Calculated properties

β-Si3N4, B_Si-Si_N, charge +2, C1 symmetry, local vibrational mode: the highest of 2, mainly a stretch of N-B; r2SCAN; harmonic vibrational frequency: 1253 cm⁻¹; harmonic LVM frequency for ¹⁰B instead of ¹¹B at the defect B site: 1288 cm⁻¹; harmonic vibrational frequency with one ¹⁴N atom 1.44 Å from the defect's B replaced by ¹⁵N: 1241 cm⁻¹
Si(100)-(2×1), with one H on each dimer atom, band of the rock of CH3 bonded to N (mixed with the rock of CH3 bonded to C; the lower in wavenumber of 2 such; 2 modes per cell) at the reacting site after the step Si-H* + Hf(NEtMe)4 → Si-NEtMe* + HfH(NEtMe)3, 1.2 nm² cell; rev-vdW-DF2 (remark: the product may have lower forms); intensity-weighted band centre (harmonic): 1091 cm⁻¹
sapphire (Al2O3), C_Al-N_O, charge 0, C1 symmetry, local vibrational mode: the 3rd highest of 3; PBEsol at r2SCAN's lattice (remark: its lab check passed, but had no case like this); harmonic vibrational frequency: 980 cm⁻¹
α-cristobalite SiO2(101) surface with 4.9 single silanol groups per nm², band of the Si-O stretch of O bonded to Hf and Si (mixed with the Hf-O stretch of O bonded to Hf and Si; motion of the slab's own bonds; one mode per cell) at the reacting site after the step O-Hf(C5H5)(NMe2)2* → O-HfH(C5H5)(NMe2)* + MeN=CH2 (earlier: HfCp(NMe2)3 binds at O-H and loses NMe2 as HNMe2), 1.6 nm² supercell; PBEsol (remark: such values missed their lab check in r2SCAN+rVV10; the product may have lower forms); harmonic frequency: 1025 cm⁻¹
monoclinic HfO2 (#14), Si_Hf-N_i, charge +2, C1 symmetry, local vibrational mode: the highest of 4; HSE06 at r2SCAN's lattice (remark: its lab check passed, but had no case like this); harmonic vibrational frequency: 1378 cm⁻¹
4H-SiC, Cl_C-H_i, 4H polytype, charge +1, C1 symmetry, local vibrational mode: the 3rd highest of 3, a bend or wag of H across its bond to Si; RPBE at r2SCAN's lattice; harmonic vibrational frequency: 1265 cm⁻¹
GaN, H_i-H_i, charge 0, C3v symmetry, local vibrational mode: the 2nd highest of 3, mainly a rattling of the whole H2 molecule, 2-fold degenerate; PBEsol at r2SCAN's lattice; harmonic vibrational frequency: 1160 cm⁻¹